DFT results

DFT-r2SCAN run on Sr2MgCu2Zn (No. 72) finished: reflection dip wavelength λ_dip = 690 nm, reflectance at the dip = 70 %
DFT-r2SCAN run on CaMg3Ga4 (No. 123) finished: reflection dip wavelength λ_dip = 430 nm, reflectance at the dip = 60 %